formula, symmetry, functional, mean nearest-neighbour (NN) separation for antimony [Å], mean nearest-neighbour (NN) separation for arsenic [Å]
Al4BSb3As2, Cm, PBEsol, 2.435, 2.275